Q: What does r2SCAN+rVV10 give for Y4CP (space group C2/c, No. 15)?
A: The energy of formation is -0.77 eV per atom.

Q: What does r²SCAN give for Rb2K2PuO6 (space group C2/m, No. 12)?
A: The energy of formation is -1.98 eV per atom.